AgRu2La6 (C2/m), ruthenium-99 Mössbauer spectra by r²SCAN → Ru isomer shift relative to Ru metal -0.09 mm/s, Ru quadrupole coupling constant 1.67 mm/s, V_zz at the Ru nucleus 21.6 ×10²¹ V/m², η_Q(Ru) 0.04